First-principles data

compound & space group & case & theory & remark & result \\
\hline
bilayer PtS2 stacked AbC AcB with one layer rotated in plane by 180° & - & registry given bottom first, anions in caps, applied Ez = D/ε0 with z pointing up, frozen ions, vacuum potential offset is upper side minus lower side, applied ramp subtracted & rev-vdW-DF2 & not checked against measurements & potential jump in a -2 V/nm applied perpendicular field -1749.3 mV; potential jump in a -1 V/nm applied perpendicular field -821.7 mV; potential jump in a -0.4 V/nm applied perpendicular field -265.5 mV; potential jump in a 0 V/nm applied perpendicular field 105.2 mV; potential jump in a 0.4 V/nm applied perpendicular field 476.0 mV; potential jump in a 1 V/nm applied perpendicular field 1032.0 mV \\
amorphous phase of In-Ga-Zn-O with 4:1:1 cation stoichiometry & - & O atom (bonded to 2 In and 1 Ga; 3.46 Å from the defect) at interstitial H (charge +1; as a hydroxyl; nearest metals Zn at 2.5 Å, In at 2.6 Å, Ga at 2.6 Å, In at 2.7 Å and In at 3.0 Å) & HSE06 on r2SCAN geometries & such values missed their lab check; a learned potential made the glass & C_Q (e²qQ/h) of ¹⁷O 4.67 MHz \\
MeCp adsorbed on Ir(111) precovered with 5.6 CO per nm² & - & surface cell area 1.61 nm² & rev-vdW-DF2 & this method missed its lab check on clean surfaces & energy of formation from CH4(g) and H2(g) 4.43 eV \\
loss of one H atom from adsorbed SiH3OH to the Ru(10-15) surface, leaving SiH2OH* and H* & - & - & harmonic transition-state theory on rev-vdW-DF2 & this method missed its lab check on barriers; a bond is so stretched that an adsorbate may be little more than its pieces; it probably has a faster way to split; no saddle, as the path falls straight to the products; a reactant or product has no intact minimum & log10(k_rev/s⁻¹) at 300 °C, per site at unit coverages 10.7 \\
junction of 2 hcp Ti(0001) monolayers sandwiched between bcc W(110) electrodes & - & bottom-to-top order, commensurate at 15:14:15 surface unit cells, ≤1.3% strain, close-packed directions aligned & PBEsol + Landauer transport & the same calculation in r2SCAN missed its lab check on sharp joins of pure metals; an idealized interface; a layer is distorted or partly rebuilt; its magnetic state is unsure & areal resistance 1.90 fΩ m²; mean electron reflectivity 62.8 %; G/A (Landauer) 0.3312 ×10¹⁵ S/m² \\
bare NiSi (010) substrate (Pnma axes, b < a, c) & - & O atom (in C3H5O; bonded to C, and to Si of the surface; accepting an H bond from O) of reacted EtCOOH (split into C3H5O (on Ni and Si) and OH (on Si)), adsorbed at a surface density of 0.89 × 10¹⁴ per cm² & r2SCAN+rVV10 & the thin slab distorts; the surface is metastable, as it has a lower form; other products may be lower & O–C bond length 1.39 Å; oxygen–silicon bond distance to the surface 1.69 Å; H···acceptor distance of the hydrogen bond accepted from O 2.04 Å; height above the topmost non-hydrogen atom of the adsorbate-free surface 1.4 Å \\
rhombohedral Ga1 In1 O4 Zn1 & R3m, no. 160 & Ga-site Sb, ordered cell, q = +2, no phonon-electron scattering, isotropic average & r2SCAN + T-matrix and Boltzmann transport & this method missed its lab check on dopants that give free carriers; the defect's scattering is probably a little low; the real, disordered material conducts heat much less well & critical defect concentration for a 10% drop in κL at 300 K 8e+19 cm^-3 \\
amorphous phase of In-Ga-Zn-O with 2:1:1 cation stoichiometry & - & O atom (bonded to 2 In and 2 Zn at 1.98 to 2.31 Å), defect-free, melt-quenched sample 4 & HSE06 on r2SCAN geometries & such values missed their lab check; a learned potential made the glass; the sign means little, as η is near 1 & C_Q (e²qQ/h) of ¹⁷O -1.50 MHz \\
(0001)-oriented LaF3 surface & - & reaction La* + 3 F* + 3 SiI4(g) → La vacancy + LaI3(g) + 3 SiFI3(g) at a top La atom (originally bonded to 9 F), 1.33 nm² surface cell & HSE06-D3(BJ)//r2SCAN+rVV10 & r2SCAN+rVV10 missed its lab check on which materials etch & overall energy of reaction per atom etched 4.66 eV \\
cleavage of the Si–N bond of the silicon nitride cluster model SiF3-N(SiH3)2 by H2SO4 in aqueous solution & - & associative mechanism, 3 additional explicit waters, preformed etchant complex at 1 mol/L & ωB97M-V/SMD//B3LYP-D4 & this method missed its lab check; in ωB97M-V/SMD it lies below a neighboring minimum, so is no barrier from that side & free energy of the H-transfer transition state TS3 relative to the isolated reactants at 25 °C 38.0 kJ mol⁻¹ \\
the aqueous oxidation of the Si-Si bond of SiH2(OH)-SiH3 (a cluster model of silicon) by H2O2 & - & 3 further explicit waters, etchant at 1 mol/L, multistep oxidation & r2SCAN-D4/SMD//B3LYP-D4 & this method missed its lab check & ΔG(separated reactants → product complex) at 25 °C -513.1 kJ mol⁻¹ \\
clean distorted cubic TaN(100) surface with an adsorbed Sb_4 cluster & - & minimum-energy piled-up or vertical arrangement & DFT-PBEsol & a soft, vacancy-free slab, unlike the real crystal & shortest Sb-Sb distance in the cluster 2.85 Å; d_min to surface N 2.70 Å; net atomic charge summed over the cluster, Bader method -0.76 e; μ_spin(cluster), Hirshfeld 0.0 μB; cluster/support interaction energy with the isolated cluster kept at its adsorbed geometry (positive for attraction) 5.80 eV \\
cubic Cu & Fm-3m, no. 225 & Mg_Cu + N_i defect complex, cell with 108 lattice sites, defect–defect distance 3.05 Å, 3 bridging host atoms, N 6-fold coordinated to Cu & RPBE on rescaled r2SCAN geometries & not checked against measurements & pair binding energy (positive when binding is favorable) 0.088 eV \\
F interstitial in 4:2:3 (In:Ga:Zn) amorphous In-Ga-Zn oxide & - & site occupied as fluoride at defect charge -1, F shared by two In cations 2.09 and 2.09 Å away, electron chemical potential at the CBM, ½F2 reference state & DFT-r2SCAN & a learned potential made the glass; not checked against measurements; one site in one model; includes a lasting rearrangement of the glass & defect formation energy, q = -1 -3.99 eV \\
zinc-blende SiGe & F-43m & Au migration by the interstitial mechanism, an ordered alloy, path: the lowest for long-range travel, charge +1 & DFT-HSE06 & not checked against measurements & migration energy barrier 0.33 eV \\
cubic Ta & Im-3m, no. 229 & under uniaxial compression along [100], all other stress components relaxed & DFT-r2SCAN & - & σ_true (compression positive) at compressive strain ε = 0.8% 1.14 GPa; σ_true (compression positive) at compressive strain ε = 2% 2.98 GPa; σ_true (compression positive) at compressive strain ε = 4% 5.91 GPa; σ_true (compression positive) at compressive strain ε = 5% 7.16 GPa; σ_true (compression positive) at compressive strain ε = 5.5% 7.40 GPa; σ_true (compression positive) at compressive strain ε = 6% 7.21 GPa \\